Computed values

We ran PW91 on Pd3Pt3La2 (P-4m2, no. 115) (under biaxial strain of -1% in the (100) plane) (remark: doubtful) and found that its density of states within about 0.2 eV of the Fermi level is 0.430 states/eV per atom.
When Al4NPAs2 (P-42m) is calculated with DFT (PBEsol) (remark: doubtful), the density of states within about 0.2 eV of the Fermi level is 0.033 states/eV per atom.
We ran AM05 on AlInCu (F-43m, no. 216) (at the lattice parameters of AuInAl) and found that its density of states within about 0.2 eV of the Fermi level is 0.382 states/eV per atom and its mean Fermi velocity is 11.35 10⁵ m/s.
We ran r2SCAN meta-GGA on Ti3VSi8 (Amm2, no. 38) and found that its volume is 13.8 Å³ per atom.